First-principles data

Within CCSD(T)//ωB97X-D3(BJ), the gas-phase electron-impact dissociative ionization e + CF₂Br → CF₂⁺ + Br + 2e (remark: not checked against measurements) is found to have a thermodynamic energy threshold E_thr at 0 K of 12.71 eV.

the gas-phase dissociative ionization e⁻ + IrCp(CO)(py) → IrCp(CO) + pyridine⁺ + 2 e⁻ (py: pyridine) was studied in r²SCAN-D4//ωB97X-D3(BJ) (remark: not checked against measurements; a ground state's spin is unsure), where its thermodynamic energy threshold E_thr at 0 K equals 10.67 eV.

Within ωB97M-V//ωB97X-D3(BJ), the gas-phase dissociative ionization e⁻ + InMe3(NHMe2) → InMe3⁺ + HNMe2 + 2 e⁻ (remark: not checked against measurements) is found to have a thermodynamic energy threshold E_thr at 0 K of 8.87 eV.

the VOF₂ + F⁺ + 2e⁻ channel in the electron ionization of gas-phase VOF₃ was studied in ωB97M-V//ωB97X-D3(BJ) (remark: not checked against measurements), where its thermodynamic energy threshold E_thr at 0 K equals 22.19 eV.

the gas-phase dissociative ionization e⁻ + SiF(OEt) → SiF + OEt⁺ (rearranged) + 2 e⁻ was studied in CCSD(T)//ωB97X-D3(BJ) (remark: not checked against measurements), where its thermodynamic energy threshold E_thr at 0 K equals 11.33 eV.

Within ωB97M-V//ωB97X-D3(BJ), electron-attachment-induced dissociation of gaseous HBr into H⁻ and a neutral bromine atom (remark: not checked against measurements) is found to have a thermodynamic energy threshold E_thr at 0 K of 2.86 eV.

Within B2GP-PLYP-D3(BJ)//ωB97X-D3(BJ), the gas-phase dissociative ionization e⁻ + S(NH2)2 → H2NS + NH2⁺ + 2 e⁻ (remark: not checked against measurements) is found to have a thermodynamic energy threshold E_thr at 0 K of 13.50 eV.

Within CCSD(T)//ωB97X-D3(BJ), the gas-phase dissociative ionization e⁻ + GaMeI2 → GaI2 + CH3⁺ + 2 e⁻ (remark: not checked against measurements) is found to have a thermodynamic energy threshold E_thr at 0 K of 12.82 eV.

the gas-phase dissociative ionization e⁻ + CoF2Cl → CoF2⁺ + Cl + 2 e⁻ was studied in B2GP-PLYP-D3(BJ)//ωB97X-D3(BJ) (remark: not checked against measurements), where its thermodynamic energy threshold E_thr at 0 K equals 13.04 eV.

the gas-phase dissociative electron attachment e⁻ + ZrCl4(OH2) → ZrCl3(OH2) + Cl⁻ was studied in r²SCAN-D4//ωB97X-D3(BJ) (remark: not checked against measurements), where its thermodynamic energy threshold E_thr at 0 K equals 1.24 eV.

the SnHI + H⁺ + 2e⁻ channel in the electron ionization of gas-phase SnH₂I was studied in CCSD(T)//ωB97X-D3(BJ) (remark: not checked against measurements), where its thermodynamic energy threshold E_thr at 0 K equals 15.20 eV.

Within B2GP-PLYP-D3(BJ)//ωB97X-D3(BJ), the gas-phase electron-impact dissociative ionization e + CoO(OH) → Co(OH)⁺ + O + 2e (remark: not checked against measurements) is found to have a thermodynamic energy threshold E_thr at 0 K of 12.60 eV.